First-principles data

Q: What does r²SCAN give for Ca2YAg2Al7 in R-3m?
A: The real part ε1 of the complex permittivity for 633 nm light is -0.87 and the dielectric loss factor ε″ at 633 nm wavelength is 24.

Task: estimate the r²SCAN+rVV10 result for trigonal BaCu2GeSe4 in P3121.
Answer: electron density-of-states effective mass 0.14 m_0, conduction-band effective DOS at 300 K 1.3e+18 cm^-3, energy distance from the lowest conduction band to the next 0.63 eV, mh 0.91 m_0, hole DOS effective mass 1.2 m_0 and effective density of states in the valence band at 300 K 3.2e+19 cm^-3

Task: estimate the r²SCAN result for monoclinic In2Pd8Zn in C2/m.
Answer: interband ε2 at 0.5 eV 68, interband ε2 at 0.75 eV 41, interband ε2 at 1 eV 35, interband ε2 at 1.25 eV 27, interband ε2 at 1.5 eV 23 and interband ε2 at 2 eV 17

Task: estimate the r²SCAN result for cubic Ir2Zr in Fd-3m.
Answer: interband ε2 at 0.5 eV 36, interband ε2 at 0.75 eV 56, interband ε2 at 1 eV 35, interband ε2 at 1.25 eV 40, interband ε2 at 1.5 eV 48 and interband ε2 at 2 eV 43

Task: estimate the r²SCAN result for monoclinic CoMnSi2 in P21.
Answer: number of 3d electrons per manganese atom in filled states 6.1, centre of gravity of the occupied Mn 3d states with respect to the Fermi energy -2.27 eV, number of 3d electrons per cobalt atom in filled states 8.0, centre of gravity of the occupied Co 3d states with respect to the Fermi energy -2.35 eV, number of 3p electrons per silicon atom in filled states 2.8 and centre of gravity of the occupied Si 3p states with respect to the Fermi energy -5.09 eV

Task: estimate the r²SCAN+U+rVV10 shifted to the HSE06 gap result for trigonal Cl6RbScV in P-31c.
Answer: static index of refraction (electronic only) 1.70, ε∞ 2.89, real part of the complex refractive index at 589 nm 1.73, zero-frequency electronic birefringence Δn(0) 0.028, birefringence value (Δn) at λ = 589 nm 0.038 and reciprocal dispersive power 27

Task: estimate the r²SCAN result for hexagonal CaIn2 in P63/mmc.
Answer: real part ε1 of the complex permittivity for 633 nm light 7.3 and dielectric loss factor ε″ at 633 nm wavelength 65

Q: What does r²SCAN+rVV10 give for BaCeNiSe4 in P21/m?
A: The centre of gravity of the occupied Ni 3d states with respect to the Fermi energy is -2.50 eV, the number of 4p electrons per selenium atom in filled states is 4.7 and the centre of gravity of the occupied Se 4p states with respect to the Fermi energy is -2.71 eV.

Q: What does r²SCAN give for Ba2AgSn6 in P-3m1?
A: The number of 5p electrons per tin atom in filled states is 2.8 and the centre of gravity of the occupied Sn 5p states with respect to the Fermi energy is -2.80 eV.

Q: What does r²SCAN give for Mg8Cu2In in C2/m?
A: The electric field gradient (EFG) Vzz at copper nuclei is 1.09 ×10²¹ V/m², the (Vxx − Vyy)/Vzz at the Cu site is 0.69, the Cu quadrupolar coupling magnitude is 5.79 MHz, the highest NQR transition frequency for Cu is 3.12 MHz, the electric field gradient (EFG) Vzz at indium nuclei is -3.00 ×10²¹ V/m² and the (Vxx − Vyy)/Vzz at the In site is 0.86.

Q: What does r²SCAN+rVV10 give for monoclinic TaC10N2H10Cl4 in C2/m?
A: The number of 2p electrons per nitrogen atom in filled states is 3.1, the centre of gravity of the occupied N 2p states with respect to the top of the valence band is -6.06 eV, the number of 1s electrons per hydrogen atom in filled states is 0.6, the centre of gravity of the occupied H 1s states with respect to the top of the valence band is -7.04 eV, the number of 5d electrons per tantalum atom in filled states is 2.9 and the centre of gravity of the occupied Ta 5d states with respect to the top of the valence band is -4.40 eV.

Q: What does r²SCAN give for La2NiCu3As4 in P-4m2?
A: The unscreened plasma energy of the conduction electrons is 4.23 eV, the unscreened plasma energy (minimum over polarisation directions) is 2.14 eV, the energy of the lowest plasmon mode is 15.48 eV, the opaque-surface solar absorptance α_sol is 46 %, the visible light transmission (VLT) through a 10 nm film is 25 % and the width of the hyperbolic region is 0.00 eV.